First-principles data

Al2Ti [I4_1/amd, No. 141] by r²SCAN → G 90.0 GPa, elastic modulus (E) 215 GPa, Poisson ratio (ν) 0.20, density 3.59 g/cm^3, bulk modulus under hydrostatic loading 118 GPa, universal anisotropy index A^U 0.11 [measured: density 3.512 g/cm³ (X-ray density)]
MnRb2TeO6 [P-31c, No. 163] by r²SCAN+U shifted to the HSE06 gap → energy at which direct absorption first reaches 1 per micrometre 3.89 eV, computed energy difference ΔE (absorption onset minus band gap) 0.02 eV, energy at which direct absorption first reaches 10 per micrometre 4.12 eV, linear absorption coefficient (direct transitions, 589 nm) 0.00 per μm, photovoltaic efficiency limit of a 0.5 μm film from direct optical transitions 0.1 %